Relaxed structures from a DFT study of these cases:
- an O vacancy with added H near the interface of amorphous Hf0.5Zr0.5O2 on amorphous SiO2
- an O vacancy near the interface of amorphous Hf0.5Zr0.5O2 on amorphous SiO2

They can include metastable forms and reference structures, such as a clean host or a free molecule. Learned potentials proposed many of the starting structures, and made any amorphous part.

A periodic cell (HHf20O149Si35Zr20, charge +3), relaxed in r2SCAN:
225
Lattice="11 0 0 0 11 0 0 0 24.4819" pbc="T T T"
O 7.05 3.697 0.105
Hf 8.017 7.354 0.069
Si 7.998 2.369 0.182
Zr 3.247 10.749 0.23
O 0.738 8.661 0.413
O 1.191 3.28 0.563
Hf 4.326 7.597 0.902
O 7.035 1.25 0.95
O 9.325 2.795 1.064
Zr 10.625 4.683 1.115
O 6.251 7.988 1.242
Hf 10.777 10.27 1.183
O 1.544 0.263 1.305
O 8.71 5.84 1.407
O 9.046 8.735 1.351
Zr 7.276 10.084 1.461
O 3.96 0.841 1.879
O 9.123 0.17 2.004
O 3.294 9.19 1.969
Zr 2.247 2.133 2.063
O 0.64 5.96 2.312
O 4.237 3.315 2.434
O 3.459 6.676 2.492
Hf 5.709 1.922 2.647
O 0.267 9.131 2.916
O 5.835 10.796 2.921
O 7.412 3.008 2.954
O 0.293 1.72 3.062
Hf 9.315 1.937 3.079
Hf 7.88 4.98 3.078
O 9.823 4.185 3.219
Hf 1.743 7.701 3.235
O 7.607 9.211 3.32
O 1.833 3.674 3.448
Zr 9.405 8.331 3.368
Zr 3.694 10.467 3.543
Zr 3.878 4.953 3.6
O 5.931 5.494 3.558
O 2.613 1.086 3.989
O 8.364 6.682 4.218
Zr 0.404 5.08 4.333
O 8.256 0.674 4.394
O 10.995 7.197 4.491
O 5.47 1.702 4.635
O 2.726 8.794 4.611
O 2.24 6.036 4.654
Zr 6.703 10.217 4.842
Hf 1.175 2.078 5.021
O 10.041 2.409 5.236
O 9.356 9.149 5.332
O 4.689 10.242 5.265
O 3.958 3.954 5.407
O 7.586 4.45 5.372
O 6.175 8.279 5.431
Zr 6.526 6.318 5.46
O 0.378 0.244 5.727
O 4.532 6.364 5.763
O 1.296 3.951 5.903
O 10.177 5.345 6.022
Zr 9.288 0.434 6.109
Zr 9.8 7.355 6.211
Hf 4.168 8.431 6.222
Hf 4.542 2.218 6.3
Zr 8.996 3.716 6.508
Hf 2.779 5.231 6.64
O 2.531 1.714 6.656
O 7.38 10.701 6.731
O 7.976 6.756 7.05
Zr 0.918 10.042 7.197
O 8.474 1.899 7.272
O 2.882 9.805 7.373
O 2.982 7.142 7.458
O 0.253 8.011 7.512
O 4.966 0.611 7.574
O 5.994 2.913 7.625
O 9.915 10.395 7.853
O 3.465 3.791 8.047
O 5.127 8.69 8.019
O 0.068 2.947 8.235
Zr 6.867 0.983 8.257
O 1.263 5.522 8.252
O 8.932 4.472 8.433
Zr 1.937 2.254 8.543
O 5.658 5.789 8.455
O 1.097 0.339 8.746
H 10.137 7.34 8.721
Hf 7.638 6.013 8.919
Hf 4.069 10.444 8.992
Hf 1.845 7.349 9.107
Hf 5.176 3.893 9.267
Zr 10.847 4.562 9.321
O 9.707 6.774 9.425
O 3.447 1.386 9.604
Hf 4.933 7.459 9.557
O 6.15 10.439 9.615
O 8.484 1.087 9.792
O 3.255 8.684 9.764
Zr 10.225 10.874 9.81
O 7.032 7.564 10.006
O 0.559 8.888 10.021
O 3.399 6.172 10.102
O 6.012 2.173 10.175
O 7 4.533 10.215
O 1.406 3.613 10.476
Hf 7.974 2.821 10.781
O 9.143 9.324 10.845
O 0.906 6.319 10.858
O 4.072 3.798 11.043
O 9.785 3.766 11.028
Zr 10.454 7.765 11.11
Zr 7.103 9.469 11.056
O 10.961 1.043 11.154
O 5.222 8.405 11.449
O 4.028 10.702 11.367
Hf 4.204 1.783 11.529
Hf 2.584 5.094 11.627
Hf 0.266 2.738 12.048
Si 4.221 9.392 12.283
O 7.237 10.914 12.345
O 2.401 2.041 12.455
O 7.86 2.422 12.655
O 2.871 8.731 12.886
O 5.395 1.664 13.068
O 9.88 7.21 13.094
O 1.042 4.425 13.191
O 3.512 5.924 13.159
Si 6.933 1.221 13.262
O 7.389 8.241 13.278
O 5.134 9.743 13.608
Si 1.881 1.494 13.935
O 0.337 1.919 13.876
Si 8.451 7.278 14.031
O 2.068 10.914 13.968
Si 2.219 9.364 14.245
O 0.729 8.727 14.328
Si 6.121 8.702 14.336
O 9.702 4.133 14.411
O 7.822 5.859 14.366
Si 4.346 6.017 14.537
O 5.379 7.303 14.57
Si 10.77 7.508 14.599
Si 0.285 4.547 14.664
O 5.112 4.595 14.727
O 7.327 0.93 14.785
O 2.798 2.219 15.014
O 0.461 6.155 14.989
Si 8.444 4.659 15.323
O 9.338 7.87 15.28
O 6.995 9.417 15.489
O 3.069 9.117 15.573
O 7.226 3.733 15.853
O 3.467 6.222 15.89
Si 7.656 10.874 15.943
O 0.755 3.851 16.022
Si 5.603 3.841 16.091
O 9.24 10.95 16.291
O 4.962 2.371 16.365
Si 3.404 1.938 16.491
O 9.192 5.291 16.59
O 3.046 0.415 16.859
O 0.333 1.402 17.001
Si 3.329 9.846 17.014
O 6.957 0.263 17.33
Si 0.937 2.893 17.322
O 5.051 4.731 17.346
Si 4.152 6.097 17.368
O 4.854 9.806 17.445
O 2.544 2.824 17.542
Si 9.989 0.665 17.558
O 5.226 7.268 17.656
Si 8.941 5.692 18.134
O 2.45 9.02 18.072
O 7.58 6.492 18.228
O 9.15 1.847 18.314
Si 6.112 10.293 18.29
O 3.006 6.373 18.479
O 10.177 6.607 18.59
O 0.2 3.425 18.666
Si 6.413 7.426 18.743
O 6.923 8.956 18.703
O 10.271 10.541 18.685
O 8.761 4.359 19.008
Si 9.703 3.078 19.226
Si 2.606 7.817 19.157
O 5.797 0.128 19.625
O 1.194 7.658 19.855
Si 10.657 7.254 19.985
O 5.951 6.997 20.239
Si 9.797 10.193 20.201
O 3.7 8.293 20.267
O 9.822 8.59 20.367
O 8.303 10.722 20.52
Si 6.883 0.451 20.777
O 9.624 2.754 20.82
O 7.109 2.037 20.884
O 10.456 6.15 21.163
Si 4.743 7.478 21.211
O 10.841 10.922 21.214
Si 8.276 2.773 21.727
O 3.922 6.234 21.829
O 7.763 4.256 22.106
O 6.225 10.95 22.162
O 5.382 8.439 22.375
O 1.064 7.475 22.625
Si 0.399 0.336 22.658
O 0.981 1.866 22.684
Si 10.678 6.573 22.711
O 5.174 4.177 22.839
O 2.571 4.107 22.903
Si 3.862 5.117 23.009
O 1.695 10.272 22.994
Si 6.074 9.695 23.13
O 8.465 1.987 23.155
O 9.446 7.441 23.24
Si 6.673 4.594 23.26
Si 1.939 2.799 23.615
O 6.769 6.142 23.633
Si 1.592 8.657 23.55
O 10.817 5.341 23.769
O 10.398 0.032 23.864
O 7.475 9.329 23.875
O 3.163 8.617 23.967
O 3.054 1.789 24.248
O 3.921 5.92 24.413
O 5.222 10.186 24.455

A periodic cell (HHf20O149Si35Zr20, charge +3), relaxed in r2SCAN:
225
Lattice="11 0 0 0 11 0 0 0 24.4819" pbc="T T T"
O 7.056 3.709 0.109
Hf 8.027 7.369 0.076
Si 8.004 2.381 0.185
Zr 3.254 10.764 0.227
O 0.745 8.67 0.425
O 1.197 3.298 0.565
Hf 4.33 7.61 0.908
O 7.04 1.262 0.95
O 9.331 2.812 1.065
Zr 10.635 4.7 1.128
O 6.255 7.997 1.246
Hf 10.785 10.276 1.205
O 1.559 0.268 1.318
O 8.72 5.841 1.391
O 9.05 8.738 1.375
Zr 7.29 10.097 1.472
O 3.972 0.863 1.873
O 9.127 0.185 2.005
O 3.311 9.208 1.966
Zr 2.254 2.153 2.062
O 0.639 5.984 2.337
O 4.24 3.337 2.455
O 3.456 6.694 2.501
Hf 5.714 1.939 2.646
O 0.267 9.135 2.936
O 5.847 10.813 2.918
O 0.301 1.738 3.042
O 7.42 3.013 2.956
Hf 9.325 1.955 3.077
Hf 7.877 4.99 3.054
O 9.825 4.208 3.223
Hf 1.737 7.709 3.251
O 7.615 9.225 3.339
Zr 9.405 8.325 3.407
O 1.819 3.687 3.462
Zr 3.704 10.486 3.529
Zr 3.904 4.989 3.62
O 5.938 5.499 3.554
O 2.631 1.111 3.988
O 8.336 6.677 4.189
O 8.269 0.681 4.392
Zr 0.395 5.101 4.36
O 10.986 7.206 4.523
O 5.484 1.71 4.637
O 2.728 8.816 4.616
O 2.236 6.059 4.679
Zr 6.716 10.234 4.85
Hf 1.189 2.12 5.002
O 10.049 2.444 5.223
O 4.707 10.246 5.243
O 3.953 3.962 5.42
O 7.581 4.459 5.371
O 9.364 9.13 5.367
Zr 6.572 6.329 5.472
O 6.202 8.293 5.46
O 0.368 0.28 5.641
O 4.544 6.378 5.702
O 1.301 3.974 5.926
Zr 9.297 0.454 6.102
O 10.179 5.378 6.057
Hf 4.197 8.441 6.193
Hf 4.546 2.22 6.293
Zr 9.893 7.401 6.319
Zr 8.996 3.734 6.502
Hf 2.806 5.247 6.643
O 2.523 1.716 6.652
O 7.401 10.704 6.743
O 8.03 6.769 7.078
Zr 0.996 10.112 7.096
O 8.47 1.91 7.25
O 2.935 9.826 7.295
O 0.508 8.092 7.372
O 4.978 0.624 7.562
O 5.993 2.925 7.612
O 3.17 7.096 7.585
O 9.982 10.391 7.801
O 5.141 8.786 7.994
O 3.46 3.812 8.054
O 1.226 5.567 8.23
Zr 6.875 1.005 8.254
O 0.068 2.955 8.255
O 8.891 4.402 8.44
O 5.689 5.787 8.42
Zr 1.943 2.308 8.537
O 1.164 0.336 8.726
Hf 7.701 6.034 8.956
Hf 1.768 7.393 9.046
Hf 4.027 10.461 8.951
Hf 5.2 3.913 9.264
Zr 10.812 4.599 9.334
Hf 4.854 7.434 9.407
O 3.464 1.415 9.591
O 9.592 6.525 9.692
O 3.17 8.713 9.705
O 6.1 10.487 9.669
Zr 10.319 10.867 9.745
O 8.524 1.075 9.757
O 7.009 7.668 9.939
O 0.373 8.872 9.939
O 6.046 2.182 10.137
O 3.398 6.158 10.099
O 6.995 4.557 10.235
O 1.421 3.649 10.467
Hf 8.008 2.83 10.727
O 0.965 6.371 10.882
O 9.817 3.743 11.031
O 0.005 1.025 11.123
O 4.103 3.784 11.051
Zr 10.408 7.606 11.069
Zr 6.885 9.412 11.079
O 9.14 9.449 11.149
O 3.969 10.669 11.345
O 5.087 8.323 11.364
Hf 4.22 1.765 11.502
Hf 2.624 5.1 11.614
H 9.021 10.039 11.932
Hf 0.299 2.732 12.027
Si 4.119 9.331 12.226
O 7.432 10.835 12.38
O 2.431 2.029 12.453
O 7.911 2.389 12.596
O 2.799 8.691 12.895
O 5.472 1.549 12.98
O 9.857 7.184 13.097
Si 7.022 1.173 13.216
O 1.029 4.415 13.187
O 3.516 5.906 13.182
O 7.352 8.165 13.26
O 5.158 9.673 13.466
Si 1.891 1.478 13.925
O 0.347 1.898 13.85
Si 8.424 7.221 14.021
O 2.062 10.895 13.955
Si 6.101 8.672 14.309
Si 2.182 9.348 14.262
O 9.694 4.101 14.429
O 7.8 5.805 14.369
O 0.689 8.734 14.401
Si 4.335 5.992 14.565
O 5.353 7.294 14.605
Si 10.736 7.496 14.607
Si 0.275 4.534 14.659
O 7.367 0.951 14.766
O 5.111 4.575 14.756
O 2.804 2.191 15.013
O 0.436 6.144 14.986
Si 8.437 4.625 15.341
O 9.29 7.84 15.273
O 6.96 9.441 15.433
O 3.087 9.112 15.556
O 7.223 3.705 15.887
O 3.456 6.193 15.92
Si 7.648 10.877 15.922
O 0.762 3.84 16.013
Si 5.601 3.819 16.12
O 9.227 10.92 16.3
O 4.952 2.349 16.383
Si 3.394 1.916 16.498
O 9.186 5.281 16.598
O 3.031 0.393 16.865
O 0.315 1.394 16.986
Si 3.328 9.826 17.012
O 6.934 0.265 17.3
Si 0.925 2.881 17.314
O 5.051 4.71 17.375
Si 4.151 6.075 17.394
O 4.849 9.794 17.449
O 2.531 2.803 17.543
Si 9.98 0.652 17.558
O 5.221 7.254 17.667
Si 8.937 5.683 18.142
O 2.448 8.985 18.056
O 7.58 6.488 18.237
O 9.137 1.833 18.312
Si 6.112 10.293 18.279
O 3.011 6.351 18.511
O 10.175 6.594 18.601
O 0.186 3.414 18.656
Si 6.415 7.428 18.745
O 6.93 8.958 18.682
O 10.282 10.541 18.693
O 8.75 4.347 19.009
Si 9.693 3.066 19.222
Si 2.607 7.804 19.166
O 5.806 0.13 19.615
O 1.192 7.657 19.859
Si 10.656 7.251 19.991
O 5.958 7.017 20.247
Si 9.801 10.193 20.207
O 3.7 8.299 20.27
O 9.82 8.588 20.367
O 8.306 10.722 20.515
Si 6.887 0.453 20.773
O 9.622 2.747 20.818
O 7.11 2.039 20.884
O 10.459 6.154 21.176
Si 4.747 7.491 21.218
O 10.837 10.92 21.23
Si 8.276 2.776 21.728
O 3.927 6.245 21.834
O 7.765 4.261 22.105
O 6.228 10.952 22.157
O 5.385 8.45 22.384
O 1.068 7.492 22.629
Si 0.398 0.344 22.671
O 0.977 1.877 22.69
Si 10.685 6.587 22.721
O 5.179 4.191 22.846
O 2.575 4.119 22.903
Si 3.866 5.128 23.015
O 1.699 10.285 23.003
Si 6.081 9.706 23.136
O 8.468 1.995 23.157
O 9.454 7.458 23.246
Si 6.679 4.607 23.263
Si 1.939 2.813 23.615
O 6.781 6.154 23.634
Si 1.596 8.669 23.56
O 10.832 5.361 23.783
O 10.405 0.04 23.884
O 7.482 9.344 23.882
O 3.168 8.629 23.97
O 3.054 1.804 24.248
O 3.923 5.931 24.419
O 5.227 10.2 24.456

A periodic cell (HHf20O149Si35Zr20, charge +3), relaxed in r2SCAN:
225
Lattice="11 0 0 0 11 0 0 0 24.4819" pbc="T T T"
O 7.055 3.699 0.117
Hf 8.036 7.361 0.07
Si 8.01 2.372 0.189
Zr 3.259 10.747 0.239
O 0.746 8.648 0.42
O 1.204 3.287 0.567
O 7.049 1.247 0.95
Hf 4.335 7.592 0.923
O 9.335 2.806 1.071
Zr 10.648 4.696 1.13
Hf 10.791 10.248 1.204
O 1.56 0.247 1.323
O 6.261 7.984 1.257
O 8.731 5.808 1.356
O 9.056 8.714 1.383
Zr 7.297 10.079 1.479
O 3.975 0.837 1.881
O 9.138 0.168 2.005
O 3.31 9.185 1.989
Zr 2.261 2.136 2.063
O 4.24 3.308 2.445
O 0.626 5.989 2.358
O 3.455 6.671 2.51
Hf 5.718 1.919 2.653
O 0.273 9.113 2.944
O 5.855 10.798 2.928
O 0.317 1.736 3.044
O 7.428 2.982 2.965
Hf 7.876 4.964 3.009
Hf 9.335 1.934 3.078
O 9.822 4.199 3.23
Hf 1.756 7.702 3.275
O 7.629 9.213 3.343
Zr 9.411 8.301 3.421
O 1.839 3.694 3.452
O 5.929 5.458 3.535
Zr 3.714 10.47 3.549
Zr 3.876 4.949 3.614
O 2.641 1.101 3.995
O 8.32 6.645 4.129
O 8.285 0.657 4.397
Zr 0.387 5.101 4.375
O 5.481 1.705 4.645
O 10.986 7.204 4.565
O 2.753 8.8 4.642
O 2.233 6.054 4.69
Zr 6.729 10.22 4.856
Hf 1.197 2.107 5.007
O 10.062 2.415 5.207
O 4.72 10.241 5.263
O 3.951 3.954 5.426
O 7.574 4.443 5.391
Zr 6.564 6.313 5.416
O 9.347 9.101 5.385
O 6.204 8.283 5.456
O 0.392 0.261 5.663
O 4.546 6.376 5.721
O 1.301 3.967 5.911
Zr 9.319 0.41 6.106
O 10.164 5.38 6.084
Hf 4.224 8.438 6.232
Hf 4.543 2.212 6.305
Zr 9.924 7.411 6.369
Zr 9.014 3.696 6.47
O 2.521 1.7 6.665
Hf 2.809 5.254 6.657
O 7.407 10.684 6.749
O 7.997 6.777 7.052
O 8.492 1.88 7.234
Zr 1.045 10.146 7.157
O 2.987 9.826 7.334
O 0.542 8.121 7.399
O 4.991 0.618 7.571
O 5.995 2.915 7.631
O 3.204 7.088 7.644
O 9.994 10.375 7.816
O 5.207 8.738 8.044
O 3.453 3.81 8.055
Zr 6.896 0.997 8.246
O 0.071 2.989 8.208
O 1.226 5.578 8.192
O 8.85 4.324 8.432
O 5.663 5.771 8.468
Zr 1.921 2.293 8.555
O 1.145 0.356 8.77
Hf 7.719 5.917 8.853
Hf 4.087 10.473 8.997
Hf 1.745 7.384 9.092
Hf 5.172 3.885 9.274
Zr 10.816 4.615 9.319
Hf 4.779 7.416 9.434
O 9.59 6.542 9.487
O 3.479 1.431 9.592
O 6.166 10.479 9.64
O 3.167 8.734 9.72
O 8.489 1.087 9.77
Zr 10.229 10.815 9.787
O 0.429 8.87 10.001
O 3.317 6.189 10.139
O 6.014 2.179 10.189
O 6.983 4.538 10.249
O 7.019 7.342 10.285
O 1.393 3.623 10.444
Hf 7.977 2.828 10.77
O 0.85 6.31 10.816
O 9.004 9.304 10.752
O 9.793 3.744 11.013
Zr 10.264 7.657 10.963
O 10.939 1.004 11.138
O 4.055 3.816 11.053
H 6.798 6.849 11.092
Zr 7.04 9.575 11.14
O 5.153 8.386 11.334
O 4.02 10.709 11.335
Hf 4.202 1.803 11.523
Hf 2.537 5.1 11.631
Hf 0.264 2.704 12.009
Si 4.175 9.364 12.208
O 2.389 2.038 12.435
O 7.326 10.998 12.383
O 7.839 2.507 12.667
O 2.852 8.727 12.874
O 9.862 7.234 13.042
O 5.391 1.665 13.07
O 1.009 4.411 13.163
O 3.471 5.933 13.169
O 7.364 8.226 13.239
Si 6.944 1.299 13.288
O 5.172 9.72 13.476
Si 1.869 1.496 13.92
O 0.324 1.912 13.853
Si 8.45 7.283 13.996
O 2.074 10.919 13.951
Si 2.222 9.372 14.239
O 7.809 5.87 14.336
Si 6.102 8.704 14.306
O 9.673 4.13 14.407
O 0.739 8.741 14.374
Si 4.311 6.027 14.539
Si 10.765 7.522 14.549
Si 0.256 4.543 14.636
O 5.352 7.315 14.553
O 5.086 4.611 14.727
O 7.326 0.99 14.81
O 0.432 6.155 14.937
O 2.784 2.225 14.998
O 9.331 7.886 15.235
Si 8.424 4.675 15.312
O 6.966 9.455 15.439
O 3.117 9.142 15.545
O 7.204 3.757 15.847
O 3.45 6.243 15.9
Si 7.642 10.896 15.938
O 0.736 3.859 15.999
Si 5.583 3.857 16.09
O 9.224 10.942 16.296
O 4.944 2.385 16.357
Si 3.386 1.947 16.477
O 9.168 5.323 16.574
O 3.035 0.422 16.847
O 0.314 1.409 16.984
Si 3.332 9.855 17.004
O 6.943 0.27 17.327
Si 0.916 2.903 17.3
O 5.035 4.743 17.348
Si 4.144 6.112 17.374
O 2.522 2.834 17.523
O 4.846 9.824 17.466
Si 9.981 0.665 17.557
O 5.223 7.281 17.651
O 2.447 9.016 18.047
Si 8.931 5.7 18.127
O 7.578 6.51 18.238
O 9.137 1.843 18.313
Si 6.108 10.308 18.303
O 3.005 6.382 18.491
O 0.18 3.436 18.644
O 10.175 6.598 18.595
Si 6.405 7.439 18.746
O 6.917 8.969 18.71
O 10.279 10.55 18.692
O 8.741 4.357 18.984
Si 9.689 3.083 19.214
Si 2.6 7.831 19.155
O 5.804 0.146 19.638
O 1.183 7.683 19.845
Si 10.653 7.258 19.985
O 5.936 7.005 20.237
Si 9.801 10.196 20.206
O 3.689 8.307 20.272
O 9.809 8.59 20.362
O 8.31 10.735 20.52
Si 6.892 0.463 20.79
O 9.624 2.772 20.812
O 7.114 2.049 20.899
O 10.47 6.154 21.168
Si 4.735 7.491 21.215
O 10.844 10.912 21.231
Si 8.286 2.787 21.734
O 3.921 6.246 21.841
O 7.774 4.268 22.12
O 6.242 10.956 22.176
O 5.388 8.453 22.372
O 1.081 7.484 22.621
Si 0.406 0.33 22.674
O 0.985 1.862 22.694
Si 10.699 6.576 22.715
O 5.183 4.188 22.844
O 2.582 4.105 22.905
Si 3.868 5.123 23.017
O 1.708 10.271 23.006
Si 6.084 9.699 23.14
O 8.484 2 23.16
O 9.462 7.441 23.241
Si 6.68 4.603 23.273
Si 1.946 2.799 23.619
O 6.772 6.15 23.647
Si 1.605 8.655 23.56
O 10.855 5.355 23.782
O 10.413 0.023 23.886
O 7.486 9.33 23.885
O 3.175 8.614 23.983
O 3.058 1.789 24.258
O 3.924 5.919 24.426
O 5.232 10.184 24.464

A periodic cell (HHf20O149Si35Zr20, charge +3), relaxed in r2SCAN:
225
Lattice="11 0 0 0 11 0 0 0 24.4819" pbc="T T T"
O 7.047 3.686 0.11
Hf 8.031 7.345 0.09
Si 8.001 2.363 0.189
Zr 3.247 10.748 0.229
O 0.747 8.659 0.432
O 1.195 3.271 0.57
O 7.035 1.242 0.949
Hf 4.34 7.612 0.889
O 9.327 2.789 1.072
Zr 10.634 4.676 1.133
Hf 10.777 10.262 1.208
O 1.549 0.261 1.315
O 6.267 7.983 1.252
O 8.72 5.808 1.4
O 9.059 8.719 1.381
Zr 7.289 10.075 1.467
O 3.963 0.848 1.879
O 9.118 0.169 2.017
O 3.308 9.201 1.952
Zr 2.244 2.131 2.073
O 0.637 5.969 2.33
O 4.235 3.325 2.432
O 3.476 6.688 2.478
Hf 5.71 1.924 2.629
O 0.273 9.135 2.94
O 5.853 10.799 2.911
O 7.418 2.997 2.963
O 0.287 1.695 3.076
Hf 9.316 1.934 3.092
Hf 7.896 4.97 3.077
O 9.838 4.176 3.237
Hf 1.753 7.704 3.232
O 7.629 9.214 3.333
Zr 9.423 8.326 3.427
O 1.797 3.657 3.457
Zr 3.701 10.468 3.537
Zr 3.929 4.979 3.59
O 5.957 5.48 3.575
O 2.622 1.092 4.007
O 8.366 6.663 4.199
O 8.278 0.677 4.427
Zr 0.411 5.1 4.352
O 0.014 7.208 4.529
O 5.477 1.703 4.618
O 2.271 6.045 4.643
O 2.754 8.796 4.581
Zr 6.718 10.211 4.831
Hf 1.176 2.104 5.015
O 4.713 10.226 5.239
O 10.037 2.417 5.274
O 3.949 3.958 5.381
O 7.62 4.437 5.415
O 6.219 8.273 5.422
O 9.363 9.128 5.393
Zr 6.611 6.321 5.498
O 0.358 0.275 5.748
O 4.598 6.34 5.773
O 1.314 3.968 5.92
O 10.199 5.372 6.046
Zr 9.281 0.466 6.151
Hf 4.204 8.414 6.195
Hf 4.537 2.235 6.263
Zr 9.91 7.395 6.329
Zr 9.045 3.733 6.558
Hf 2.825 5.265 6.621
O 2.516 1.723 6.661
O 7.396 10.697 6.728
O 8.047 6.747 7.109
Zr 0.967 10.141 7.237
O 2.896 9.806 7.33
O 8.519 1.899 7.415
O 0.459 8.129 7.412
O 4.912 0.612 7.492
O 3.048 7.145 7.45
O 5.986 2.898 7.604
O 5.153 8.701 7.949
O 9.938 10.414 7.919
O 3.501 3.858 8.048
Zr 6.787 0.938 8.214
O 1.264 5.609 8.223
O 0.121 3.058 8.286
Zr 1.971 2.384 8.509
O 9.033 4.478 8.458
O 5.74 5.806 8.582
O 1.148 0.419 8.865
Hf 7.764 6.036 9.012
Hf 3.976 10.522 8.966
Hf 1.867 7.46 9.058
Hf 5.292 3.9 9.274
Zr 10.907 4.747 9.351
Hf 5.021 7.558 9.533
O 5.944 10.473 9.545
O 3.495 1.486 9.579
O 9.655 6.598 9.721
O 3.287 8.745 9.748
O 8.214 0.577 9.814
Zr 10.256 10.871 9.804
O 7.114 7.713 9.941
O 0.553 8.956 9.936
O 3.481 6.259 10.093
O 6.102 2.139 10.189
O 7.173 4.392 10.175
O 1.411 3.701 10.516
Hf 8.135 2.582 10.698
O 10.221 1.66 10.818
O 1.014 6.394 10.833
Zr 7.206 9.672 10.87
O 4.122 3.829 11.017
O 9.267 9.422 10.991
Zr 10.447 7.761 11.059
O 9.739 4.081 11.307
O 5.328 8.541 11.404
O 3.973 10.77 11.395
Hf 4.248 1.816 11.506
Hf 2.67 5.196 11.543
H 9.403 4.712 11.959
Hf 0.336 2.777 12.066
Si 4.282 9.443 12.257
O 2.351 1.974 12.37
O 7.133 10.892 12.371
O 7.864 2.372 12.57
O 2.959 8.672 12.815
O 5.387 1.732 13.092
O 9.851 7.095 13.053
O 0.933 4.378 13.24
O 3.478 5.92 13.18
Si 6.907 1.228 13.261
O 7.385 8.235 13.271
O 5.109 9.771 13.641
O 0.301 1.701 13.725
Si 1.872 1.38 13.859
O 2.127 10.82 13.898
Si 8.436 7.272 14.008
O 0.763 8.629 14.145
Si 2.263 9.262 14.164
Si 6.124 8.712 14.302
O 9.635 4.113 14.437
O 7.792 5.867 14.396
Si 4.335 6.032 14.543
Si 10.766 7.466 14.521
O 5.358 7.319 14.551
Si 0.212 4.539 14.714
O 5.1 4.609 14.725
O 7.351 0.956 14.773
O 2.717 2.176 14.945
O 0.426 6.133 15.034
O 9.363 7.895 15.215
Si 8.39 4.666 15.358
O 6.983 9.425 15.472
O 3.019 9.028 15.55
O 7.184 3.73 15.883
O 3.458 6.219 15.901
Si 7.631 10.876 15.931
O 0.685 3.782 16.03
Si 5.557 3.828 16.083
O 4.908 2.35 16.287
O 9.207 10.921 16.311
Si 3.359 1.893 16.414
O 9.167 5.296 16.607
O 3.02 0.362 16.755
O 0.309 1.343 17.008
Si 3.302 9.797 16.969
O 6.9 0.275 17.301
Si 0.91 2.83 17.328
O 4.997 4.688 17.354
Si 4.138 6.079 17.379
O 4.821 9.78 17.427
O 2.521 2.765 17.492
Si 9.961 0.623 17.576
O 5.237 7.228 17.652
O 2.43 9.005 18.058
Si 8.945 5.678 18.161
O 9.132 1.814 18.327
O 7.595 6.487 18.281
Si 6.079 10.286 18.266
O 2.999 6.371 18.492
O 10.194 6.577 18.61
O 0.2 3.366 18.683
Si 6.41 7.423 18.748
O 6.907 8.957 18.671
O 10.251 10.505 18.705
O 8.768 4.332 19.012
Si 9.695 3.042 19.238
Si 2.596 7.819 19.163
O 5.779 0.112 19.613
O 1.188 7.669 19.87
Si 10.659 7.238 20.004
O 5.943 7.012 20.246
Si 9.775 10.165 20.222
O 3.694 8.3 20.269
O 9.803 8.561 20.387
O 8.278 10.691 20.525
Si 6.861 0.428 20.772
O 9.611 2.725 20.831
O 7.095 2.013 20.889
O 10.468 6.132 21.181
Si 4.731 7.479 21.216
O 10.811 10.904 21.237
Si 8.261 2.751 21.733
O 3.91 6.227 21.819
O 7.753 4.238 22.107
O 6.2 10.926 22.157
O 5.376 8.419 22.395
O 1.065 7.471 22.639
Si 0.382 0.33 22.674
O 0.966 1.861 22.693
Si 10.686 6.562 22.728
O 5.171 4.182 22.846
O 2.567 4.103 22.908
Si 3.856 5.118 23.009
O 1.682 10.271 23.002
Si 6.075 9.68 23.139
O 8.459 1.972 23.162
Si 6.672 4.59 23.268
O 9.454 7.432 23.253
Si 1.935 2.792 23.617
O 6.783 6.135 23.646
Si 1.588 8.657 23.561
O 10.831 5.333 23.787
O 10.392 0.027 23.889
O 7.482 9.322 23.878
O 3.163 8.623 23.958
O 3.055 1.781 24.238
O 3.92 5.932 24.406
O 5.224 10.166 24.465
